Ti2(CN2)3 (space group R-3c), double counting: fixed, bands: pbesol, kelvin: 600 by PBEsol+DMFT at 600 K with a fixed double counting, paramagnetic → DMFT bandgap Eg in the PM phase 0.0 eV, mass renormalisation factor within DMFT 2.29, DMFT electronic specific heat coefficient per formula unit 57.0 mJ/(mol K²), largest screened local moment along one axis from paramagnetic DMFT 0.68 μB, maximum instantaneous local moment along a single axis (DMFT) 1.45 μB
TaTiS6 (space group P-1, No. 2), (101) slab by DFT (r2SCAN) → surface energy γ 0.19 J/m²
Ca7B2 (space group P4/mmm, No. 123) by DFT (r2SCAN) → volume 34.4 A^3/atom
pyrochlore Os2Hg2O7 by hybrid DFT (HSE06) → theoretical Eg (direct) 0.90 eV
BeCu3O4 (space group P4_2/mmc, No. 131) by PBE0 → maximum magnetic moment on an individual atom 0.70 μB, saturation magnetic polarisation Js 0.00 T, E(lowest non-FM order) − E(FM) -10 meV per magnetic atom
lanthanum aluminate (space group C2/c, No. 15) by an optimally tuned hybrid (PBE-based) → tuned fraction of short-range exact exchange 29.6 %, spread of the Wannier function used for tuning 1.07 Å²
TiMn2Rh (space group P4/nmm) by DFT (r2SCAN) → net spin moment 0.00 μB per atom
MnTiH (space group Pmma, No. 51), (001) slab by DFT (r2SCAN) → surface energy γ 1.74 J/m²
Y2NiIr (space group P21/m) by DFT (r2SCAN) → shear modulus of elasticity 35 GPa, modulus of elasticity 93 GPa
NbAl2O5 (space group P6_3/mmc, No. 194) by DFT (r2SCAN) → formation enthalpy -2.81 eV/atom
Sc2B (space group P-6m2, No. 187) by DFT (r2SCAN) (remark: the magnetic order is undecided) → maximum magnetic moment on an individual atom 0.46 μB, saturation magnetic polarisation Js 0.22 T, absolute value of the spin polarization at EF 11 %, E(lowest non-FM order) − E(FM) 0.0 meV per magnetic atom
Sc2S3 (space group Fddd) by r2SCAN+rVV10 → net spin moment 0.00 μB per atom
Cr3Ti2ZrGe3 (space group Amm2, No. 38) by DFT (r2SCAN) → volume 15.8 A^3/atom
Ti2ZnGeS6 (space group Imma, No. 74) by r2SCAN+rVV10 → formation enthalpy -1.13 eV/atom
Zn3MoO6 (space group P2) by DFT (r2SCAN) → formation enthalpy -1.81 eV/atom
strontium peroxide (space group I4/m, No. 87), (100) slab by DFT (r2SCAN) → surface energy γ 0.28 J/m²